First-principles data

| Crystal | Space group | Case | Theory | Remark | Result |
|---|---|---|---|---|---|
| ZnIn$_5$Te$_8$ | #5 | neutral Te-site vacancy (site 2 of 4), 28-atom cell | DFT (LDA) | - | D(E) averaged from about 0.4 eV below to about 0.4 eV above E$_F$ 0.111 states/eV per atom |
| Mg3Y4Ir | P4/mmm | - | EV93 | - | D(E) averaged from about 0.4 eV below to about 0.4 eV above E$_F$ 0.818 states/eV per atom |
| Ni$_3$AuO | #221 | Fe at the Au position, 1 in 7 | DFT-r2SCAN | - | a 3.829 Å; average distance from the impurity site to the 12 nearest atoms 2.636 Å; volumetric strain based on volume per atom -0.197 % |
| CdHg$_2$ZnS$_4$ | #121 | Sb at the S position, 1 in 16 | DFT (LDA) | doubtful | total spin moment per cell 0.000 Bohr magnetons; highest spin magnetic moment among all atomic sites 0.000 Bohr magnetons |
| CoPt5 | P-62m | Au substituting for Pt (next to 2 Co and 10 Pt), 1 in 30 | DFT-PBEsol | doubtful | total spin moment per cell 23.41 Bohr magnetons |
| TiCoAl | #107 | - | DFT-PBEsol | - | D(E) averaged from about 0.4 eV below to about 0.4 eV above E$_F$ 0.940 states/eV per atom |
| lead diselenide | #140 | (100) surface, 9.6 Å film | DFT-PBEsol | - | surface energy per unit area 0.38 J/m^2 |
| Sn$_2$PtS$_4$Se$_2$ | - | neutral Sn-site vacancy (next to 3 S and 3 Se) in a sheet, 27-atom cell, from the pure elements | DFT-r2SCAN | - | energy of formation 3.42 eV |
| MgSO4 | I41/amd | (110) surface, 11.6 Å film | MACE-MPA-0+D3(BJ) (machine-learned potential) | - | surface energy per unit area 0.74 J/m^2 |
| BaGaAlTe$_4$ | #125 | (100) surface, 8.4 Å film | DFT-PBEsol | - | electron affinity (EA) 3.83 eV |
| BaSrTiSnO$_6$ | #216 | - | DFT-PBEsol | doubtful | hole effective mass (harmonic mean over directions) 1.091 mₑ |
| Ge$_2$Sb$_4$S$_3$Te$_5$ | #8 | Se at the S position (site 1 of 3), 1 in 9 | DFT (LDA) | doubtful: it includes the strain energy of another functional's geometry | substitution energy E$_{sub}$ 0.23 eV |
| BaSrCdHg$_3$ | #160 | - | PET-OMAD-S (machine-learned potential) | - | E$_{form}$ -0.43 eV atom⁻¹ |
| Heusler TiNi$_2$Al | - | - | DFT-r2SCAN | - | E$_{form}$ -0.65 eV atom⁻¹ |
| VCu2 | P6/mmm | (10-10) surface, 7.2 Å film | DFT-PBEsol | - | electron work function 5.09 eV |
| In$_3$Ga$_2$AlSb$_6$ | #3 | neutral interstitial O atom, 24-atom cell, from the pure elements | DFT-r2SCAN | - | energy of formation -2.21 eV |
| LaPdGaAl$_2$ | - | (100)-oriented slab, about 9 Å thick ({100} on the underlying tetragonal axes), with In for the outermost Al | DFT-PBEsol | - | electron work function 4.10 eV |
| SnC3Si12 | Fmm2 | - | DFT-HSE06 | - | calculated bandgap 0.46 eV |
| MgLa2RhO6 | P21/c | (010) surface, 8.4 Å film | DFT-r2SCAN | - | surface energy per unit area 1.43 J/m^2 |
| TiBiSe2 | P-6m2 | (11-20) surface, 7.0 Å film | BEEF-vdW | - | net magnetic moment μ 0.00 μB per atom |
| RuAl$_5$ | #140 | Pt at the Ru position, 1 in 8 | MVS | - | D(E) averaged from about 0.4 eV below to about 0.4 eV above E$_F$ 0.359 states/eV per atom |
| Mg$_3$ZnCd$_2$Se$_3$Te$_3$ | #8 | - | DFT-HSE06 | - | E$_{form}$ -0.96 eV atom⁻¹ |
| Pt2AuTe3 | No. 164 | - | DFT-r2SCAN | - | a 7.926 Å; cell length c 5.228 Å; density 11.32 g cm⁻³; mean NN distance 2.661 Å; shortest interatomic distance d$_{min}$ 2.608 Å |
| MnRh$_2$Ga | #225 | - | DFT-PBEsol | - | net magnetic moment μ 1.02 μB per atom |